Calculated properties

Calculations on Li2Ge2AsP (Pm) with r²SCAN (remark: doubtful: the cell and its end members may not have kept one structure) yield an energy of mixing from LiGeP and LiGeAs in the R3m structure of 4.151 meV/atom.